Simulation summary

Within HSE06, wolframite-type MnMoO4 (-0.75% biaxial strain in the (001) plane) is found to have a magnetic moment of 0.83 μB per atom.

CuF3 in C2/m was studied in HSE06+D3(BJ), where its magnetic moment equals 0.50 μB per atom.

Within LDA, monoclinic VSSe in Cm, #8 is found to have a magnetic moment of 0.18 μB per atom.

rhombohedral CrFeCo4Al2 in R-3m, #166 was studied in r²SCAN+rVV10, where its magnetic moment equals 1.01 μB per atom.

BaRuO4 in I41/amd (on the lattice of CaRuO4) was studied in r2SCAN, where its magnetic moment equals 0.00 μB per atom.

Within r2SCAN, tetragonal Ni3Mg in I4/mmm, #139 (on the lattice of Pd3Mg) is found to have a magnetic moment of 0.43 μB per atom.

Within r2SCAN, tetragonal W2CoAg4Cu in P4/mmm, #123 (on the lattice of W2CoPt4Cu) is found to have a magnetic moment of 0.74 μB per atom.

monoclinic NaSr2Fe2N3 in Cc, #9 was studied in PBEsol, where its magnetic moment equals 0.00 μB per atom.